Compound & Case & Method & Remark & Result \\
\hline
amorphous phase of HfSiO4 & reaction Hf-O + NH3 → Hf-NH2 + H-O of one molecule with one Hf-O bond, at one representative 2.07 Å Hf–O bond, attacked Hf coordinated by 6 O, leaving O by 1 Si and 2 Hf at 100° and 141° to that bond & transition-state theory on r2SCAN+rVV10 & not checked against measurements; a learned potential made the glass; the attacked bond doesn't fully break; no tunnelling or back reaction & log10 of the prefactor in s⁻¹ (including the zero-point term, 25 °C) 15.0; log10 of the prefactor in s⁻¹ (including the zero-point term, 400 °C) 13.8; log10 of the prefactor in s⁻¹ (including the zero-point term, 900 °C) 13.5 \\
Si40O40N18C10H14 model of amorphous SiOCN with 11 at.% hydrogen & reaction Si-C + NH3 → Si-NH2 + H-C of one molecule with one Si-C bond, Si–C scission at a site chosen as representative, 1.86 Å bond, target Si bound to 2 O, 1 N and 1 C, leaving-group C to 2 H and 2 Si at 109°, 110° and 112° to the cleaved bond & transition-state theory on r2SCAN+rVV10 & not checked against measurements; the glass is a bond-switching model; no tunnelling or back reaction & log10 of the prefactor in s⁻¹ (including the zero-point term, 900 °C) 12.4 \\
P2O5-SiO2 glass with an atomic ratio Si:P of 8:1 (model composition Si32P4O74) & reaction Si-O + H2 → Si-H + H-O of one molecule with one Si-O bond, attack on Si bonded to 4 O, cleaving one 1.63 Å bond to O that bridges 2 Si at 156°, site chosen for low product energy & transition-state theory on r2SCAN+rVV10 & not checked against measurements; the glass is a bond-switching model; no tunnelling or back reaction & log10 of the prefactor in s⁻¹ (including the zero-point term, 900 °C) 12.4 \\
amorphous Hf2Si2O5N2 & reaction Si-O + HF → Si-F + H-O of one molecule with one Si-O bond, at one 1.6 Å bond picked for a low transition state, with the attacked Si bonded to 3 O and 1 N, and the leaving O to 1 Si and 1 Hf at an angle of 137° to the bond & transition-state theory on r2SCAN+rVV10 & not checked against measurements; a learned potential made the glass; other bonds change too; the highest of 2 saddles; includes the molecule's move from another atom, where it may react more easily; the attacked bond doesn't fully break; no tunnelling or back reaction & log10 of the prefactor in s⁻¹ (including the zero-point term, 25 °C) 11.9; log10 of the prefactor in s⁻¹ (including the zero-point term, 400 °C) 12.5; log10 of the prefactor in s⁻¹ (including the zero-point term, 900 °C) 12.7 \\
hydrogen-free a-SiOC containing 9 at.% carbon (Si42C10O64 cell) & reaction Si-C + H2 → Si-H + H-C of one molecule with one Si-C bond, one site selected for low TS energy, d(Si–C) = 2.05 Å, attacked Si with 2 O and 2 C neighbors, leaving C with 4 Si, ∠Si–C–Si = 100°, 101°, 113° from the attacked bond & transition-state theory on r2SCAN+rVV10 & not checked against measurements; the glass is a bond-switching model; other bonds change too; no tunnelling or back reaction & log10 of the prefactor in s⁻¹ (including the zero-point term, 25 °C) 7.7; log10 of the rate constant in s⁻¹ (once the molecule is beside the bond, 400 °C) -3.6; log10 of the rate per bond in s⁻¹ (in equilibrium with the gas at 1 bar, 400 °C) -5.1; log10 of the prefactor in s⁻¹ (including the zero-point term, 400 °C) 8.0; log10 of the rate constant in s⁻¹ (once the molecule is beside the bond, 900 °C) 1.3; log10 of the rate per bond in s⁻¹ (in equilibrium with the gas at 1 bar, 900 °C) -0.2 \\
amorphous porous organosilicate (SiCOH) with a 2:3 molar ratio of methyl groups to silicon (Si27C18O45H54 structural model) & reaction Si-CH3 + HF → Si-F + CH4 of one molecule with one Si-CH3 bond, single typical site: bond length 1.84 Å, Si under attack with 3 O and 1 C neighbors, departing C with 3 H and 1 Si neighbors and angles to the bond of 110°, 111° and 112° & transition-state theory on r2SCAN+rVV10 & not checked against measurements; the glass is a bond-switching model; no tunnelling or back reaction & log10 of the prefactor in s⁻¹ (including the zero-point term, 900 °C) 12.0 \\
CH2-bridged OSG (SiCOH) with CH2 at 25% of the bridging sites (modeled as Si32C16O48H32) & reaction Si-O + H2O → Si-OH + H-O of one molecule with one Si-O bond, for one 1.63 Å Si–O bond selected for low transition-state energy, attacked Si coordinated by 3 O and 1 C, leaving O by 2 Si, Si–O–Si angle 138° & transition-state theory on r2SCAN+rVV10 & not checked against measurements; the glass is a bond-switching model; the highest of 2 saddles; rough, as the saddle's unstable mode wasn't resolved; no tunnelling or back reaction & log10 of the prefactor in s⁻¹ (including the zero-point term, 900 °C) 11.0 \\
amorphous phase of Si2N2O & reaction Si-O + HCl → Si-Cl + H-O of one molecule with one Si-O bond, site selected as typical, Si–O distance 1.64 Å, first shell of 1 O and 3 N for the attacked Si and 2 Si for the leaving O, Si–O–Si = 126° & transition-state theory on r2SCAN+rVV10 & not checked against measurements; a learned potential made the glass; rough, as the saddle's unstable mode wasn't resolved; no tunnelling or back reaction & log10 of the prefactor in s⁻¹ (including the zero-point term, 25 °C) 11.2; log10 of the rate constant in s⁻¹ (once the molecule is beside the bond, 400 °C) -10.5; log10 of the rate per bond in s⁻¹ (in equilibrium with the gas at 1 bar, 400 °C) -18.0; log10 of the prefactor in s⁻¹ (including the zero-point term, 400 °C) 12.0; log10 of the rate constant in s⁻¹ (once the molecule is beside the bond, 900 °C) -0.7; log10 of the rate per bond in s⁻¹ (in equilibrium with the gas at 1 bar, 900 °C) -8.1 \\